At the r²SCAN+rVV10 level, iPrOH adsorbed on Ir(111), with a quarter layer of O in fcc hollows (2×2) (0.98 intact molecules per nm²) shows a shortest O-Ir bond length between adsorbate and surface of 2.17 angstrom, a shortest hydrogen bond (O-H···O), adsorbate H to acceptor of 2.22 angstrom, a maximum adsorption-induced C–O bond length change of 0.042 angstrom and a maximum adsorption-induced O–H bond length change of 0.010 angstrom.
At the DFT-HSE06 level, orthorhombic Pca2_1 Hf0.5Zr0.5O2 doped with Ge on 6.25% of the cation sites, with uncompensated vacancies on 1.56% of the O sites (fully relaxed, single Hf15Zr15Ge2O63 SQS) (remark: not checked against measurements) shows an average clamped static dielectric constant of 23.4, an ε∞ (mean) of 4.56, a static dielectric constant along the long a axis at fixed strain of 20.4, a strain-clamped static dielectric constant εbb of 24.7 and a static dielectric constant along the polar c axis at fixed strain of 25.1.
According to ωB97X-D3(BJ), gaseous Ru(CO)5⁻ (doublet, anion of: pentacarbonylruthenium) has a vibrational zero-point energy of 1.054 eV.
According to r²SCAN+rVV10, a Cl atom (bonded to Si of the surface) of reacted SiMeCl3 (split into CH3Cl2Si (on Ni and Si) and Cl (on Si)) on clean NiSi(010) (Pnma setting, b the shortest axis) (surface coverage 0.89 nm⁻²) (remark: the thin slab distorts; the surface is metastable, as it has a lower form; other products may be lower) has a Cl(adsorbate)-Si(surface) bond distance of 2.11 angstrom and a height above the topmost non-hydrogen atom of the adsorbate-free surface of 2.0 angstrom.
According to DFT-PBEsol, the Ruddlesden-Popper form of Sr5Ti4O13 ((001) film clamped to the lattice of SrMoO3, space group Cmc21, the ideal Ruddlesden-Popper cell's axes a ≤ b, single domain at 0 K and fixed strain) (remark: the same calculation in r2SCAN+rVV10 missed its lab check; the cell is polar, so this may be a frozen ferroelectric's response) has a min. principal dielectric constant (static) of 38.3, a second-largest principal static dielectric constant of 70.5 and a largest principal component of the total (electronic + ionic) static dielectric tensor of 115.
According to DFT-r2SCAN, an O atom (bonded to 4 In; 2.55 Å from the defect) at an O vacancy holding one H (charge +1; as H on metal; the missing O was bonded to 4 In; nearest metals In at 2.0 Å, In at 2.4 Å, In at 2.5 Å, In at 2.6 Å and In at 3.2 Å) in amorphous In-Ga oxide (In:Ga = 3:1) (remark: not checked against measurements; a learned potential made the glass; without the cell's charged background, about 0.2 eV higher per unit of positive charge; with the core hole its sign may differ) has an initial-state contribution to the O 1s binding energy shift from the average over O atoms in the defect-free film of 0.55 eV and an initial-state contribution to the O 1s binding energy shift, referenced to the same atom with no defect present of 0.14 eV.
According to r²SCAN + T-matrix and Boltzmann transport, Ga-site Fe (Fe_Ga) in zinc-blende GaAs (neutral charge state, spin moment 5 μB, defect density 1×10²⁰ cm⁻³) (remark: this method missed its lab check; leaves out scattering by the defect's spin or reorientation; the change in the bonds probably reaches beyond the atoms calculated) has a mean phonon-defect scattering rate at 0.5 THz (force-constant perturbation only) of 0.015 ns⁻¹, a mean phonon-defect scattering rate at 1 THz (force-constant perturbation only) of 0.28 ns⁻¹, a mean phonon-defect scattering rate at 1.5 THz (force-constant perturbation only) of 1.8 ns⁻¹, a mean phonon-defect scattering rate at 2 THz (force-constant perturbation only) of 8.3 ns⁻¹, a mean phonon-defect scattering rate at 3 THz (force-constant perturbation only) of 17 ns⁻¹ and a mean phonon-defect scattering rate at 4 THz (force-constant perturbation only) of 3.0 ns⁻¹.
At the DFT-PBEsol level, monoclinic (P21/c) HfO2 with uncompensated vacancies on 3.12% of the O sites (clamped to the polar phase's (001) plane at 0% biaxial strain, in its own lowest orientation, Hf32O62 cell) (remark: not checked against measurements) shows an average clamped static dielectric constant of 18.6, a strain-clamped static relative permittivity normal to the film, longest cell axis out of plane and unique twofold axis in plane of 15.4, an ε∞ (mean) of 5.52, a lowest eigenvalue of the clamped static dielectric tensor of 15.1, an intermediate principal clamped static permittivity ε^S of 19.9 and a largest principal low-frequency dielectric constant, clamped (fixed strain) of 20.8.
According to PBE0-D3(BJ)//ωB97X-D3(BJ), the gas-phase reaction Si(CH3)3(N(CH3)2) + Si(O)(OSiH3)3 → Si(CH2)(CH3)2(N(CH3)2) + Si(OH)(OSiH3)3 (second reactant: a molecular model of a non-bridging oxygen, which is an Si-O radical; surface modeled: silica) (remark: not checked against measurements) has a ΔH‡(298 K) relative to separated reactants on the doublet surface of -38.7 kJ mol⁻¹.
According to harmonic transition-state theory on RPBE//rev-vdW-DF2, the reaction CuO(Me-amd)* → CuO* + Me-amd* on Cu(111) (Me-amd: N,N'-dimethylacetamidinate) has a log10(kf/s⁻¹) at 200 °C of 3.9, a log10(kf/s⁻¹) at 300 °C of 5.4, a log10(kf/s⁻¹) at 400 °C of 6.5 and a log10 kb (s⁻¹ per site, unit coverages) at 300 °C of 10.5.
At the r²SCAN with semicore states level, a Zn atom (bonded to 4 O at 1.82 to 2.17 Å) in a-InGaZnO4 (low density, 4.75 g/cc) (quenched sample no. 8, free of defects) (remark: such values missed their lab check; a learned potential made the glass) shows a ⁶⁷Zn NMR quadrupolar coupling parameter C_Q of -36.2 MHz.
At the a mean-field microkinetic model on optB88-vdW//rev-vdW-DF2 (worse than guessing on published processes) level, thermal ALD of NiSi2 on Si-terminated NiSi2(111) using Ni(acac)2 followed by Si2H6 (doses: 10 Pa for 2 s then 100 Pa for 10 s, with 5 s purges, acac: acetylacetonate) (remark: this model missed its lab check; the model has no sink for the precursor's carbon, so any that stays limits growth; saturation is unsure, as dense layers rebuild the surface; no growth of NiSi2, with solid SiO2 favoured; that may be false, as this functional puts deposition too far uphill; not yet steady) shows a net GPC (Ni, 100 °C) of 0.015 atoms/nm² and a net GPC (Si, 100 °C) of 0.00 atoms/nm².
At the HSE06 on r²SCAN geometries level, an O atom (neighbours Zn at 1.97 Å (which has 3 O), Zn at 2.03 Å (4 O), In at 2.13 Å (5 O), In at 2.22 Å (6 O); 2.93 Å from the defect) at an O vacancy (charge +1; the missing O was bonded to 1 In and 2 Zn; nearest metals Zn at 1.7 Å, Zn at 1.9 Å, In at 2.1 Å, Zn at 3.4 Å and Zn at 3.5 Å) in amorphous In-Zn oxide (In:Zn = 1:1) (remark: not checked against measurements; a learned potential made the glass; this form is never the stable one in HSE06) shows a ¹⁷O isotropic hfcc of -26.2 MHz, a principal value of A(¹⁷O) with the smallest magnitude of -18.3 MHz, an intermediate-magnitude ¹⁷O A-tensor principal component of -18.5 MHz and a ¹⁷O hyperfine principal value (largest in magnitude) of -41.9 MHz.
At the ωB97M-V//ωB97X-D3(BJ) level, dissociative electron attachment to gas-phase WO2(OH)2 yielding WO(OH)2⁻ + O (remark: not checked against measurements) shows a thermochemical threshold at 0 K of 5.99 eV.
At the ωB97M-V//ωB97X-D3(BJ) level, the gas-phase electron-impact dissociative ionization MoCl(OH) + e⁻ → OH⁺ + MoCl + 2e⁻ (remark: not checked against measurements) shows a thermochemical threshold at 0 K of 17.01 eV.
At the PBEsol on rescaled r²SCAN geometries (VASP) level, As on Au's site at the intrinsic stacking fault on (111) in Au (Fm-3m) (relative to its site in the bulk) (remark: not checked against measurements) shows a site energy at 1.2 Å from the fault center (hexagonal stacking) of -0.089 eV and a site energy at 3.6 Å from the fault center (cubic stacking) of -0.049 eV.
At the r²SCAN-D4//ωB97X-D3(BJ) level, the gas-phase dissociative ionization e⁻ + TaCl4(NSi2H6) → TaCl4⁺ + NSi2H6 + 2 e⁻ (remark: not checked against measurements) shows a thermochemical threshold at 0 K of 10.79 eV.
According to r²SCAN on r²SCAN+rVV10 geometries, a surface N atom (bonded to 3 Al, and to Zr of the adsorbate; level with the adsorbate-free surface's top heavy atom; one of 2 alike) beside intact adsorbed ZrCl4 on AlN(10-10) (clean surface) (surface coverage 1.08 nm⁻²) has a ground-state Bader charge of N of -2.11 e and a QTAIM charge of N in the presence of the core hole, including the hole's charge of -1.65 e.
At the DD-PBE0 level, a-InGaZnO (In:Ga:Zn = 1:2:1) with one O atom replaced by Cl (O site whose first coordination shell was Ga, Ga, In and Zn at 1.84, 1.93, 2.10 and 2.30 Å, respectively) (remark: a learned potential made the glass; not checked against measurements; one site in one model; the ion has left its site, so it's more like an interstitial near a neutral vacancy; includes a lasting rearrangement of the glass) shows a (1−/1+) level's depth below the conduction band minimum of -0.05 eV.
According to r²SCAN + T-matrix and Boltzmann transport, P-site Sn (Sn_P) in ZB InP (charge -1, defect conc. 1E20 cm-3, w/o free-carrier scattering) (remark: this method missed its lab check on dopants that give free carriers; the defect's scattering is probably a little low) has an average inverse phonon lifetime due to defects at 0.5 THz of 0.058 ns⁻¹, an average inverse phonon lifetime due to defects at 1 THz of 2.2 ns⁻¹, an average inverse phonon lifetime due to defects at 1.5 THz of 100 ns⁻¹, an average inverse phonon lifetime due to defects at 2 THz of 66 ns⁻¹ and an average inverse phonon lifetime due to defects at 3 THz of 45 ns⁻¹.
According to r²SCAN+rVV10, the reaction N2(g) → N2* (addition to dangling bonds; one N atom bonds to each site) at an atom of a step's edge and the lower terrace's nearest (bare C and bare Si) on stepped 4H-SiC(0001) surface with bilayer steps, H-terminated except at the reaction site (surface cell area 2.62 nm²) (remark: one of the step's bonds has already formed) has a zero-point energy correction to the adsorption energy before reaction of 0.09 eV.
At the RPBE on rescaled rev-vdW-DF2 geometries level, the Si_Zr antisite 4.3 Å below the Si-terminated ZrSi2(021) surface (axes c < a < b) (remark: the same calculation in rev-vdW-DF2 missed its lab check on pure metals) shows an energy to replace one zirconium atom with silicon using the elemental solids as reservoirs of 4.53 eV.
At the transition-state theory on rev-vdW-DF2//r²SCAN+rVV10 level, the reaction Hf(NEtMe)4 → HfC12H32N4(H)* (in which the surface's O-H bond parts, with what it took from the surface in brackets; Hf(NEtMe)4 = tetrakis(ethylmethylamido)hafnium) at a full inhibitor layer of (dimethylamino)trimethylsilane (bound by SiMe3(NMe2) + H* → SiC3H9* + C2H7N; 2.5 per nm²) on OH-terminated amorphous HfO2 (6.7 OH nm⁻²) (1.19 nm² slab cell, gas phase at 10 Pa) (remark: not checked against measurements; an unconfirmed saddle; one patch of a glass that a learned potential made; with estimated vibrations) shows an Arrhenius activation energy Ea with the adsorbed state as initial state, T = 250 °C of 0.68 eV, a log10[k(250 °C)/s⁻¹] for the adsorbed precursor state reacting of 6.0 and a base-10 logarithm of the per-site forward rate in s⁻¹ at 250 °C, assuming no reverse reaction of -3.9.
At the HISS level, V_O defect in the interface region of a-HfO2 on a-In3GaZn2O8 (1.2 Å into the amorphous In3GaZn2O8 from interface 1, total charge +2, reaction: H in the O vacancy + H on a nearby anion → the vacancy + H2) (remark: one path at one site in one model; the H2 is bound to the site; the end is hardly a minimum; not checked against measurements) shows a reverse barrier of 0.04 eV and an EFS − EIS of 2.70 eV.
According to ωB97M-V//ωB97X-D3(BJ), the gas-phase dissociative electron attachment e⁻ + MoCpF → MoF⁻ + Cp (remark: not checked against measurements; a ground state's spin is unsure) has a thermochemical threshold at 0 K of 3.14 eV.
At the rev-vdW-DF2 + harmonic transition-state theory level, inward migration of boron at the Al/Ni-terminated (110) surface of NiAl (B coverage 1.4 atoms/nm², from the most stable surface site to the most stable subsurface site up to 2.15 Å deep) (remark: not checked against measurements) shows a decadic logarithm of the 200 °C rate coefficient in s⁻¹ of 4.6, a decadic logarithm of the 300 °C rate coefficient in s⁻¹ of 6.1 and a decadic logarithm of the 400 °C rate coefficient in s⁻¹ of 7.1.
According to PBE0-D3(BJ), the gas-phase reaction CH3C(CH2)NH2 → CH2CCH2 + NH3 (remark: not checked against measurements) has a reaction enthalpy ΔrH at T = 298 K of 143.9 kJ mol⁻¹ and a reaction entropy at 298 K and 1 bar of 138 J/(mol K).
According to DFT-r2SCAN, a Ga atom (bonded to 4 O; 3.84 Å from the defect) at an O vacancy (charge 0; the missing O was bonded to 3 In; nearest metals In at 1.4 Å, In at 2.1 Å, In at 2.2 Å, In at 3.2 Å and In at 3.6 Å) in amorphous In-Ga-Zn-O (In:Ga:Zn = 10:1:1) (remark: not checked against measurements; a learned potential made the glass; with the core hole its sign may differ) has an initial-state contribution to the Ga 1s binding energy shift from the average over Ga atoms in the defect-free film of 0.25 eV and an initial-state contribution to the Ga 1s binding energy shift, referenced to the same atom with no defect present of -0.05 eV.
According to r²SCAN + Boltzmann transport with a constant relaxation time, Sr2Bi3 (Pnna) (crystal structure from r²SCAN, lattice constants ordered c < b < a) (remark: this method missed its lab check on Hall coefficients for a constant mean free path; without dispersion, so weakly bound layers or chains may lie too far apart; so anisotropic that a polycrystal's value can lie far from the mean) has a low-field Hall coefficient R0 for H ∥ a at T = 295 K of 3.31 ×10⁻¹⁰ m³/C, a low-field Hall coefficient R0 for H ∥ b at T = 295 K of -14.0 ×10⁻¹⁰ m³/C, an ordinary weak-field Hall coefficient at 295 K with the field along the c axis (negative for electron-like carriers) of -11.9 ×10⁻¹⁰ m³/C and an ordinary RH at 295 K (low-field limit, directional average, negative if electron-like) of -7.51 ×10⁻¹⁰ m³/C.
According to a mean-field microkinetic model on r²SCAN+rVV10//rev-vdW-DF2 (worse than guessing on published processes), Rh growth on Rh(111) by thermal ALD with (1,3-cyclohexadiene)(ethylcyclopentadienyl)rhodium followed by HCHO (doses: 10 Pa for 2 s then 100 Pa for 10 s, with 5 s purges, chd: 1,3-cyclohexadiene) (remark: this model missed its lab check; the model has no sink for the precursor's carbon, so any that stays limits growth; the slab's lower magnetic state isn't used; no growth of Rh, with solid C favoured; that may be false, as this functional puts deposition too far uphill; a gap in growth may be false, as a full layer can jam in the model) has a net GPC (Rh, 400 °C) of 0.063 atoms/nm².
According to ωB97M-V//ωB97X-D3(BJ), gaseous Rh(cod)⁻ (singlet, anion of: (1,5-cyclooctadiene)rhodium) (remark: a ground state's spin is unsure) has a singlet-to-triplet electronic energy change of 0.01 eV.
At the r²SCAN-D4//ωB97X-D3(BJ) level, gaseous CoCl2(PH3) (name: dichloro(phosphine)cobalt) (remark: not checked against measurements) shows a vertical ionisation energy (VIE) of 8.76 eV, a vertical electron affinity of 1.99 eV, an AEA of 2.29 eV and an anion VDE of 2.55 eV.